Computed values

4H-carborundum, As-for-Si substitution adjacent to a vanadium-for-Si substitution, 4H polytype, charge +1, spin 1/2, on the hexagonal site of Si and the quasi-cubic site of Si, about Cs symmetry, nucleus: Si with 4 C at 1.86 to 1.89 Å, 3.11 Å from the atom with the most spin, mean of 2 alike / PBEsol on HSE06 geometries (remark: the isotropic part lacks core polarization) / ²⁹Si isotropic hyperfine coupling constant -32.8 MHz / anisotropic part b of the silicon-29 hyperfine interaction (where A∥ = a + 2b) -1.93 MHz
elemental silicon, interstitial Re atom (Re_i), charge 0, spin 1/2, about D2 symmetry, nucleus: Si with 4 Si at 2.35 to 2.36 Å, 4.5 Å from the atom with the most spin, mean of 4 alike, the lower in axial coupling's size of 2 such / DD-PBE0 on HSE06 geometries (remark: the isotropic part lacks core polarization) / ²⁹Si isotropic hyperfine coupling constant -11.2 MHz / anisotropic part b of the silicon-29 hyperfine interaction (where A∥ = a + 2b) -0.46 MHz
HfSiO4 (I41/amd), Co on Hf's site, charge -3, spin 1, about C2v symmetry, nucleus: Si with 4 O at 1.60 to 1.64 Å, 3.48 Å from the atom with the most spin, mean of 2 alike / r2SCAN on HSE06 geometries (remark: the isotropic part lacks core polarization) / ²⁹Si isotropic hyperfine coupling constant -1.83 MHz / anisotropic part b of the silicon-29 hyperfine interaction (where A∥ = a + 2b) -0.41 MHz
beta-Si3N4 (P63/m), Ag on Si's site, charge +1, spin 2, about Cs symmetry, nucleus: Si with 4 N at 1.71 to 1.74 Å, 4.14 Å from the atom with the most spin, mean of 2 alike / r2SCAN on HSE06 geometries (remark: the ground state is unsure; the isotropic part lacks core polarization) / ²⁹Si isotropic hyperfine coupling constant 4.81 MHz / anisotropic part b of the silicon-29 hyperfine interaction (where A∥ = a + 2b) -0.25 MHz
α-quartz silicon dioxide (P3221), Ir-for-Si substitution (IrSi), charge -2, spin 1/2, about C1 symmetry, nucleus: Si with 4 O at 1.58 to 1.65 Å, 2.96 Å from the atom with the most spin / DD-PBE0 on HSE06 geometries (remark: the isotropic part lacks core polarization) / ²⁹Si isotropic hyperfine coupling constant -9.13 MHz / anisotropic part b of the silicon-29 hyperfine interaction (where A∥ = a + 2b) -1.40 MHz